Simulation summary

hexagonal lanthanum oxide, Rh incorporated on the La sublattice | HSE06 | distance from the Rh atom to its nearest neighbour, O (charge 0) 1.86 Å | displacement of the Rh atom from the lattice site (charge 0) 1.06 Å | distance from the Rh atom to its nearest neighbour, O (charge -1) 1.96 Å | displacement of the Rh atom from the lattice site (charge -1) 1.11 Å | distance from the Rh atom to its nearest neighbour, O (charge -2) 2.06 Å | displacement of the Rh atom from the lattice site (charge -2) 1.25 Å
splitting of the SiH(OH)-Si bond by HF2⁻ at a (100)-type edge atom of a water-solvated ten-atom silicon cage with dangling bonds saturated by hydrogen, associative pathway, 3 additional explicit waters, etchant concentration 1 mol/L | r²SCAN-D4/SMD//B3LYP-D4 (remark: this method missed its lab check) | Gibbs energy of the reactant complex relative to the separated reactants (25 °C) 12.3 kJ/mol | Gibbs energy of the first transition state relative to the separated reactants (Si-F forms and 2 H transfers, 25 °C) 45.5 kJ/mol | Gibbs energy of the first intermediate relative to the separated reactants (adduct, 25 °C) 31.5 kJ/mol | Gibbs energy of the second intermediate relative to the separated reactants (with the bond broken and a new group on the center, 25 °C) 32.8 kJ/mol | Gibbs energy of the third transition state relative to the separated reactants (H transfer, 25 °C) 34.3 kJ/mol | Gibbs energy of the product complex relative to the separated reactants (25 °C) -74.1 kJ/mol
polar orthorhombic (Pca21) ZrO2 with Sr on 3.12% of the cation sites and compensating vacancies on 1.56% of the O sites, (111) film, 0% biaxial strain, Zr31SrO63 SQS cell, single domain, axis 1 = long axis, axis 3 ∥ P (fluorite reference) | LDA (remark: not checked against measurements) | elastic constant C11 382 GPa | elastic constant C22 369 GPa | elastic constant C33 358 GPa | elastic constant C23 125 GPa | elastic constant C13 127 GPa | elastic constant C12 158 GPa
α-quartz silica [#154], pair made of H in an interstitial position and interstitial O, charge 0, C1 symmetry, local vibrational mode: the highest of 2, mainly a stretch of O-H | RPBE at r²SCAN's lattice | harmonic wavenumber 3468 cm-1
Ge–H bond cleavage in GeF3-H by HF in aqueous solution, associative pathway, 3 additional explicit waters, etchant concentration 1 mol/L | ωB97M-V/SMD//B3LYP-D4 (remark: this method missed its lab check; no saddle was found, so a constrained structure stands in for it) | Gibbs energy of the first transition state relative to the separated reactants (Ge-O forms, 25 °C) 33.4 kJ/mol
splitting of adsorbed CO into adsorbed carbon and oxygen atoms on the rhodium (111) surface already carrying 4.0 carbon atoms per square nanometer, in-plane cell area 1.01 nm² | RPBE//rev-vdW-DF2 (remark: not checked against measurements) | reaction energy (each species adsorbed separately) 2.00 eV
amorphous hydrogenated silicon carbonitride (a-SiCN:H) containing 39 at.% hydrogen (Si36N22C28H54 model), reaction Si-C + H2S → Si-SH + H-C of one molecule with one Si-C bond, one representative site, d(Si–C) = 1.84 Å, attacked Si bound to 2 N + 2 C, leaving C to 2 H + 2 Si, ∠Si–C–X = 106°, 113°, 114° | r²SCAN+rVV10 (remark: not checked against measurements; the glass is a bond-switching model) | energy of the molecule beside the bond before it reacts (relative to the free gas and the empty glass) 0.71 eV
β-Ga2O3 [C2/m], vacancy of O, on the O site with 3 Ga neighbours at a mean 1.91 Å, net spin 1 μB at charge +1 and 0 μB at charge 0, in a metastable form at charge 0 | HSE06 + one-dimensional multiphonon theory (remark: one charge is never the lowest (negative U); the host also self-traps holes; such values missed their lab check badly, and real capture can be far faster) | direct multiphonon capture cross-section at 300 K (hole capture at charge 0) 2.3e-19 cm² | direct multiphonon capture cross-section at 150 K (hole capture at charge 0) 2.6e-20 cm² | direct multiphonon capture cross-section at 450 K (hole capture at charge 0) 1.4e-18 cm² | direct multiphonon capture coefficient at 300 K (hole capture at charge 0) 1.4e-12 cm³/s | activation energy of the capture cross-section near 300 K (hole capture at charge 0) 0.11 eV
free-standing HfO2 slab (parent phase: monoclinic P21/c, orientation: (-111), cation layers: 6), 2×1 cell, bare, doped with 2 Al for Hf and 1 O vacancy per 87 Å² cell, dopants in the second cation layer | one-shot HSE06 on r²SCAN+rVV10 orbitals and geometries (remark: the same calculation in r2SCAN+rVV10 missed its lab check) | segregation energy from the film's middle (negative if favorable) -0.176 eV per Al
ruthenium (Ru) [#194], interstitial fluorine at the basal-plane ⟨a⟩-type edge dislocation, b = 1/3⟨11-20⟩, line direction ⟨1-100⟩, slip plane (0001), one defect per 9.3 Å of dislocation line | RPBE on PBEsol geometries (remark: the same calculation in r2SCAN missed its lab check in other metals) | binding energy to the dislocation (positive if they attract) 3.94 eV
the reaction CH2CHC(O)CHCHCHCH* + O* → CH2CHC(O)CHCHCHC* + OH* on Ni(111) | harmonic transition-state theory on rev-vdW-DF2 (remark: this method missed its lab check on barriers; close to its periodic image, so may depend on the cell's size) | log10 of the forward rate constant in s⁻¹ (200 °C, per site at unit coverages) 0.8 | log10 of the forward rate constant in s⁻¹ (300 °C, per site at unit coverages) 3.0 | log10 of the forward rate constant in s⁻¹ (400 °C, per site at unit coverages) 4.5 | log10 of the backward rate constant in s⁻¹ (300 °C, per site at unit coverages) 4.2
cleavage of the IrO2F–F bond in gas-phase IrO2F2 | ωB97M-V//ωB97X-D3(BJ) (remark: not checked against measurements) | bond dissociation energy at 0 K 2.12 eV
Cu segregant at the Ti-terminated Rh(111)/TiN(111) coincidence interface, most compressed Rh site substituted (one solute per 1.00 nm²), 16:13 commensurate cells, misorientation 13.9°, TiN strains -0.4% and -0.4% | r2SCAN (remark: not checked against measurements; an idealized interface, with no sites tried inside the TiN) | segregation energy from a substitutional site in bulk Rh (negative if bound) -0.19 eV
benzotriazole adsorbed on amorphous Al2O3 with 7.2 OH per nm², coverage 0.90 per nm², intact | ωB97M-V//r²SCAN+rVV10 (remark: not checked against measurements; one small patch, and a learned potential made the glass; the surface is metastable, as it has a lower form) | adsorption energy (negative if bound) -1.53 eV
Ta(NMe2)5 adsorbed on hydroxylated rutile SnO2(110), with 4.7 terminal OH and 4.7 bridging OH per nm², molecular adsorption, coverage 0.78 nm⁻² | RPBE-D3//r²SCAN+rVV10 (remark: not checked against measurements; the gap nearly closes, so it's sensitive to the cell and method; depends on the slab's thickness) | adsorption energy (negative if bound) -0.96 eV
a-SiN:H with 20 at.% H (Si44N62H26 model), reaction Si-H + CH3OH → Si-OCH3 + H2 of one molecule with one Si-H bond, at one 1.48 Å bond picked for a low transition state, with the attacked Si bonded to 1 H and 3 N, and the leaving H to 1 Si, in the product | r²SCAN+rVV10 (remark: the glass is a bond-switching model) | Bader charge of the attacked Si 3.10 e | Bader charge of the molecule's O -1.39 e